First-principles data

Within r²SCAN+rVV10, a neutral F vacancy (site 1 of 2) in NbS2F2 [P-1] (30-atom cell) is found to have a calculated largest energy gap near the Fermi level of 0.885 eV and a calculated highest occupied to lowest unoccupied eigenvalue gap of 0.644 eV.
Within PBEsol+DMFT, the neutral Se_{S} defect (site 2 of 2) in TiSn3S2Se6 [P3m1] (periodic cell with 36 atoms) is found to have a highest long-lived on-site d-electron moment in the paramagnetic (PM) phase of 0.000 μB and a maximum instantaneous local moment of a d shell of 1.440 μB.
Within r²SCAN, the neutral V_{Mo} defect in MoCo3 [I4/mmm] (32-atom host supercell, Mo-rich regime) is found to have a formation energy E_f of 1.9 eV.
Within r²SCAN-L, the neutral V_{Ba} defect in BaCaZn2Ga2 [P-3m1] (24-atom host supercell, chemical potentials taken from the elemental phases) (remark: doubtful: it includes the strain energy of another functional's geometry) is found to have a formation energy E_f of 2.8 eV.
The neutral V_{Co} defect (14-fold site) in Fe2Co3Pt [P-3m1] (periodic cell with 36 atoms) was studied in r²SCAN, where its average outward breathing displacement of the defect's nearest neighbours equals -0.022 angstrom and its greatest distance moved by any host atom equals 0.124 angstrom.
Within r²SCAN, Sc3Te [Cmcm] is found to have an average DOS within approximately ±0.4 eV of the Fermi level of 1.035 states/eV per atom, a Hill-averaged shear modulus G_H of 38.29 GPa, a VRH Young's modulus of 96.94 GPa, a polycrystalline Poisson's ratio ν (Hill average) of 0.266, a longitudinal acoustic velocity (polycrystalline average) of 5.112 km s⁻¹ and a polycrystalline transverse sound velocity of 2.886 km s⁻¹.
A 2D form of UO2Br was studied in optB86b-vdW+U+SOC, where its magnetization M equals 0.2 μB/atom.
The Se_{Cl} defect (1-fold site) in K4Ru2OCl10 (potassium μ-oxo-bis(pentachlororuthenate(IV))) [I4/mmm] (1 out of 20) was studied in r²SCAN+D3(BJ)-ATM, where its total spin moment per cell equals 1 μB and its largest on-site spin moment equals 0.896 μB.
A 2D form of Hf2SnS5Se was studied in LDA, where its E_vac − E_VBM equals 6.5 eV.
IrCoPtAl [P4mm] was studied in PBEsol+DMFT, where its highest long-lived on-site d-electron moment in the paramagnetic (PM) phase equals 1.539 μB and its maximum instantaneous local moment of a d shell equals 1.891 μB.
Within HSE06, Ni5AuIn2 [I4/mmm] is found to have a calculated band gap E_g of 0.0 eV.
Within r²SCAN, the neutral Pb_{Se} defect (next to 4 Pb and 2 Sn) in Pb4SnSe2Te3 [Cm] (periodic cell with 30 atoms) is found to have an average outward breathing displacement of the defect's nearest neighbours of 0.054 angstrom and a greatest distance moved by any host atom of 0.330 angstrom.
The neutral H_{i} defect in Ni5InTe [P4/mmm] (periodic cell with 28 atoms) was studied in r²SCAN, where its average DOS within approximately ±0.4 eV of the Fermi level equals 0.592 states/eV per atom.
ZrW2MoSe8 [Pmm2] was studied in r²SCAN+D3(BJ), where its 589 nm reflectivity equals 35.96 %, its n at 589 nm equals 3.873, its Im(ñ) at 589 nm equals 0.666, its n at 193 nm equals 1.822 and its Im(ñ) at 193 nm equals 2.235.
Within vdW-DF-C09, Pt3SeS3Te2 [P3m1] is found to have an average DOS within approximately ±0.4 eV of the Fermi level of 0.326 states/eV per atom.
Within BEEF-vdW, the neutral P_{i} defect in Sr2NiCuP2 [P-6m2] (periodic cell with 24 atoms) is found to have an average DOS within approximately ±0.4 eV of the Fermi level of 0.300 states/eV per atom.
A (100) slab of CaRh2Al2 [P4/nmm] (6.4 Å thick) was studied in LDA (remark: doubtful: it includes the strain energy of another functional's geometry), where its specific surface energy equals 1.7 J/m2.
The neutral Ir_{Mo} defect in MoIr2Co [Cmcm] (32-atom host supercell, chemical potentials taken from the elemental phases) was studied in r²SCAN+rVV10 (remark: doubtful: it includes the strain energy of another functional's geometry), where its formation energy E_f equals 0.3 eV.
The neutral V_{K} defect in Cs3KCl4 [Cmmm] (periodic cell with 32 atoms) was studied in HSE06, where its calculated largest energy gap near the Fermi level equals 6.095 eV, its calculated highest occupied to lowest unoccupied eigenvalue gap equals 0.000 eV, its total spin moment per cell equals 1 μB and its largest on-site spin moment equals 0.167 μB.
InAl2P3 [Cc] was studied in r²SCAN+D3(BJ) (remark: doubtful: it includes the strain energy of another functional's geometry), where its formation energy per atom equals -0.6 eV per atom.
SrCaNI [R-3m] was studied in PET-OMat-S+D3(BJ) (machine-learned potential), where its single-crystal elastic constant C44 equals 27.04 GPa, its polycrystalline Poisson's ratio ν (Hill average) equals 0.249, its longitudinal acoustic velocity (polycrystalline average) equals 4.419 km s⁻¹, its polycrystalline transverse sound velocity equals 2.555 km s⁻¹ and its Debye temperature Θ_D from the average sound velocity equals 292.0 K.
K4CdP2 [R-3m] was studied in PET-OMat-S (machine-learned potential), where its V/N equals 37 Å3/atom.
A (10-10) slab of D019 trinickel aluminide (8.7 Å thick) was studied in PBEsol, where its workfunction equals 4.6 eV.
The S_{O} defect (1-fold site) in orthorhombic bismuth metasilicate [Cmc21] (1 out of 20) was studied in r²SCAN, where its a equals 15.71 angstrom, its unit-cell edge length b equals 5.545 angstrom, its c-axis lattice parameter equals 5.350 angstrom, its average distance from the dopant site to its nearest neighbor equals 2.060 angstrom and its change in average atomic volume equals 4.139 %.